{"compound": "ZnEt2 adsorbed on Si0.5Ge0.5(100)-(2×1), with one H on each dimer atom", "system": "coverage 0.82 per nm², intact", "method": "r²SCAN+rVV10", "remark": "not checked against measurements; one random arrangement of the alloy; at best metastable, as a reacted form is lower in r2SCAN+rVV10", "adsorption energy, negative when adsorption is favourable [eV]": -0.55}
{"compound": "H/Si(111) at a coverage of one H on every top-layer Si atom", "system": "etch step (*Si)SiH2F + HF(g) + H2O(g) → *SiH + H2O(g) + SiH2F2(g) (HF breaking the last Si-Si back bond, with H2O as the proton's relay), 1.15 nm² cell", "method": "HSE06-D3(BJ)//r²SCAN+rVV10 with a CCSD(T) cluster correction", "remark": "not checked against measurements", "E_coads (both molecules before reaction, negative when bound) [eV]": -0.69, "E(separated products) − E(separated reactants) [eV]": -1.29, "ΔE (separated reactants → adsorbed products) [eV]": -1.69, "energy cost of releasing both volatile products from the surface into the gas phase [eV]": 0.41}
{"compound": "Ba-substituted perovskite SrTiO3 (3 Ba on Sr sites per 4 formula units)", "system": "lowest arrangement found, (001) film clamped to the lattice of LaNiO3, space group P4mm", "method": "DFT-LDA", "remark": "not checked against measurements; for one orientation of the dopants", "computed electronic band gap [eV]": 1.9}
{"compound": "amorphous SiO2 with 4.1×10¹⁴ OH/cm²", "system": "reaction O-H* + Mo(NMe2)4 → O-Mo(NMe2)3* + HNMe2 (Mo(NMe2)4 = tetrakis(dimethylamido)molybdenum) at a full inhibitor layer of acetic acid (bound by AcOH + OH* → C2H3O2* + H2O; 3.4 per nm²), less one molecule per cell,, 1.45 nm² cell, gas at 10 Pa", "method": "transition-state theory on HSE06-D3(BJ)//r²SCAN+rVV10", "remark": "not checked against measurements; from a constrained structure, not a true saddle; one patch of a glass that a learned potential made; the slab has a lower form; with estimated vibrations", "log10(r_net / s⁻¹) per site at 150 °C, competing reactions neglected": -4.0, "log10(r_net / s⁻¹) per site at 250 °C, competing reactions neglected": -4.2, "log10(r_net / s⁻¹) per site at 350 °C, competing reactions neglected": -4.3}
{"compound": "Si-terminated Mo3Si(110) slab with adsorbed cyclo[CH(SiH2)CHCHCHCH]", "method": "rev-vdW-DF2", "d_min(Si–Mo), adsorbate Si to surface Mo [Å]": 2.54, "shortest Si(adsorbate)–Si(surface) bond length [Å]": 2.69, "d_min(H–Mo), adsorbate H to surface Mo [Å]": 1.86, "d_min(C–Mo), adsorbate C to surface Mo [Å]": 2.26, "d_min(C–Si), adsorbate C to surface Si [Å]": 2.06, "max. Si-H bond length (adsorbate) [Å]": 1.69}
{"compound": "amorphous HfO2 with 6.7 F per nm²", "system": "reaction Hf(CH3)2* + 2 F* → Hf vacancy + HfF2(CH3)2(g) at a top Hf atom (originally bonded to 5 F and 1 O), 1.19 nm² cell", "method": "r²SCAN+rVV10", "remark": "not checked against measurements; a state may be metastable; one patch of a glass that a learned potential made; the surface is metastable, as it has a lower form", "desorption energy (E_des) of the etch product [eV]": 3.91}
{"compound": "gaseous imidazole", "system": "C atom (bonded to H and 2 N), isolated molecule", "method": "r²SCAN on r²SCAN+rVV10 geometries", "C Bader charge (ground state) [e]": 1.05, "Bader atomic charge q(C) in the core-hole final state, hole charge counted [e]": -0.22}
{"compound": "Ni at the coincidence interface of Mo(001) with TiN(001)", "system": "one solute atom per 0.79 nm², matched at 8:9 surface cells, rotated by 45°, TiN strained by -0.7% and -0.7%", "method": "DFT (r2SCAN)", "remark": "not checked against measurements; an idealized interface, with no sites tried inside the TiN", "solute segregation energy to the free Mo fracture surface relative to a substitutional site in bulk Mo (negative if bound) [eV]": -1.50}
{"compound": "an O vacancy in amorphous In-Ga oxide (In:Ga = 1:1)", "system": "180-atom sample no. 6", "method": "r²SCAN + transition-state theory", "remark": "a learned potential made the glass; not checked against measurements", "log10 of the effective defect diffusivity in cm²/s at 100 °C, Fermi level at the conduction band minimum, including trapping at charge 0": -18.1, "log10 of the effective defect diffusivity in cm²/s at 200 °C, Fermi level at the conduction band minimum, including trapping at charge 0": -14.8, "log10 of the effective defect diffusivity in cm²/s at 300 °C, Fermi level at the conduction band minimum, including trapping at charge 0": -12.7, "log10 of the effective defect diffusivity in cm²/s at 400 °C, Fermi level at the conduction band minimum, including trapping at charge 0": -11.3}
{"compound": "gaseous ScCl2(SMe)", "system": "name: dichloro(methanethiolato)scandium", "method": "ωB97M-V//ωB97X-D3(BJ)", "energy change on structural relaxation of the cation after vertical ionization [eV]": -0.58, "E(anion//anion) − E(anion//neutral) [eV]": -0.27}
{"compound": "initially bare wurtzite ZnO(10-10), after adsorbing 3.0 HCl per nm²", "system": "reaction HCl(g) → HCl(surface, split or whole), 1.34 nm² cell", "method": "(RPA+rSE)@PBEsol//r²SCAN+rVV10", "remark": "not checked against measurements", "mean energy change of the reaction on going from zero to this coverage [eV]": -2.10}
{"compound": "GaN(0001), with OH on three in four of the top Ga atoms and H2O on the rest", "system": "band of the scissor of OH2 bonded to Ga (the lower in wavenumber of 2 such; 2 modes per cell), 1.0 nm² cell", "method": "r²SCAN+rVV10", "remark": "not checked against measurements; the slab has an unscreened polarization field", "infrared band strength per cell for out-of-plane polarisation [km/mol]": 18}